Calculated properties

PH2 adsorbed on Al-terminated NiAl(100)
functional: rev-vdW-DF2
remark: this method missed its lab check
formation energy w.r.t. PH3(g) + H2(g): -1.59 eV

SiH3 adsorbate on Si-terminated NbSi2(10-12) bearing 6.5 Br atoms nm⁻², supercell area of 1.53 nm²
functional: optB88-vdW//rev-vdW-DF2
remark: the same calculation in rev-vdW-DF2 missed its lab check on clean surfaces; the surface itself rearranges
formation energy w.r.t. SiH4(g) + H2(g): -0.12 eV
change in adsorption energy relative to the clean surface (positive = weaker binding): 0.73 eV